* rhombohedral Hg3 Mg1 Se4 [#160]: vdW-DF3-opt1 formation energy -0.4 eV/atom
* orthorhombic Ga2 O5 Si1 [#63]: DFT (PBEsol) formation energy -2.2 eV/atom
* ReAlSi [P4/nmm]: LAK (remark: doubtful: it includes the strain energy of another functional's geometry) formation energy -0.5 eV/atom
* rhombohedral S2 Se2 Sn7 Te3 [#166]: r2SCAN meta-GGA formation energy -0.3 eV/atom
* V2PdAuS4 [P-3m1]: PET-MAD-S 1.6 (machine-learned potential) formation energy -0.9 eV/atom
* rhombohedral C1 Cs1 P1 [#160]: RPA@r2SCAN formation energy 0.3 eV/atom
* MgGa2SnO6 [P-3m1]: DFT-LDA (remark: doubtful: it includes the strain energy of another functional's geometry) formation energy -2.2 eV/atom
* orthorhombic Al1 Zn3 [#65]: r2SCAN meta-GGA formation energy 0.0 eV/atom
* rhombohedral La1 P1 S1 Sc1 [#160]: PET-OMAD-S (machine-learned potential) formation energy -1.8 eV/atom
* ScPt2Sn [P4/mmm]: r2SCAN meta-GGA formation energy -0.9 eV/atom
* trigonal In1 Se3 Sn1 [#162]: r2SCAN+D3(BJ) formation energy -0.5 eV/atom
* monoclinic Br4 Cl2 Cs1 Li1 Sn1 [#5]: HSE06 hybrid DFT formation energy -1.4 eV/atom
* Hf2VC2 [R-3m]: r2SCAN meta-GGA formation energy -0.7 eV/atom
* tetragonal Al1 Ga2 Mo1 [#139]: DFT-LDA formation energy -0.2 eV/atom
* Ti2NbAlC2 [P3m1]: HSE06 hybrid DFT (remark: doubtful: it includes the strain energy of another functional's geometry) formation energy -0.9 eV/atom
* cubic Ga1 Re3 [#225]: r2SCAN meta-GGA formation energy 0.2 eV/atom
* monoclinic P1 Se2 Ti1 Zr1 [#10]: DFT-LDA (remark: doubtful: it includes the strain energy of another functional's geometry) formation energy -1.3 eV/atom
* LiRuAs [P-62m]: optB88-vdW formation energy -0.4 eV/atom
* hexagonal Mo3 N5 Zr2 [#187]: HSE06 hybrid DFT (remark: doubtful: it includes the strain energy of another functional's geometry) formation energy -0.7 eV/atom
* hexagonal Mo1 Ni1 Sn1 [#194]: r2SCAN-L (remark: doubtful: it includes the strain energy of another functional's geometry) formation energy 0.1 eV/atom
* tetragonal Al1 Cu1 Si2 Sr1 [#119]: MACE-MPA-0 (machine-learned potential) formation energy -0.4 eV/atom
* tetragonal Rh1 W1 [#123]: RPA@r2SCAN formation energy -0.1 eV/atom
* hexagonal Mo1 Nb1 S2 Se2 [#187]: HSE06+D3(BJ) formation energy -1.0 eV/atom
* Sn2Sb2Te5 [Cm]: OFR2 (remark: doubtful: it includes the strain energy of another functional's geometry) formation energy -0.1 eV/atom